Simulation summary

compound	symmetry	method	remark	result
Ba₃Sr(C₂O₄)₄	P1, #1	DFT (r2SCAN)	-	elastic tensor component C45 -1.0 GPa; elastic tensor component C46 -1.0 GPa; elastic tensor component C56 -11.3 GPa
C₁₂H₈MoN₂O₄Zn	P2₁/m, #11	r2SCAN+rVV10	elastically unstable	elastic tensor component C11 47.1 GPa; elastic tensor component C12 8.2 GPa; elastic tensor component C13 20.9 GPa; elastic tensor component C22 42.6 GPa; elastic tensor component C23 8.0 GPa; elastic tensor component C33 34.6 GPa